K2Au2ZrTe4 [C222, No. 21], C222 order with 100% unlike pairs by PET-MAD-S 1.6 (machine-learned potential) → average volume per atom 32.7 A^3/atom
CrFCl2 [Immm], +2% biaxial strain in the (001) plane by TASK → directional harmonic mean hole mass ⟨1/m_h*⟩⁻¹ 2.099 m0, maximum atom-resolved spin moment 2.941 Bohr magnetons
Gd3S2F4 [I4/mmm, No. 139], +1.5% uniaxial strain along [001] by DFT-PBEsol → spin polarisation in the vicinity of the Fermi level -97.85 %, maximum atom-resolved spin moment 6.769 Bohr magnetons, E(ε) − E(0) 1.267 meV atom⁻¹, tension-positive uniaxial stress 1.680 GPa
TiNb4 [C2/m, No. 12], +0.8% uniaxial strain along [100] by vdW-DF-cx → density of states N(E) averaged over approximately E_F ± 0.2 eV 1.447 states/eV per atom
MgAgAlSe3 [Cm, No. 8] by DFT-PBEsol → lowest zone-center optical phonon frequency (negative if imaginary) 34.63 1/cm
La5InSe4 [I4/m, No. 87], +2% uniaxial strain along [110] by DFT-PBEsol → theoretical band gap 0.00 eV
C5As4 [R3c] by HSE06+D3(BJ) → E_f 1.54 eV atom⁻¹
CaInVF6 [P312, No. 149] by DFT-PBEsol → E_f -2.89 eV atom⁻¹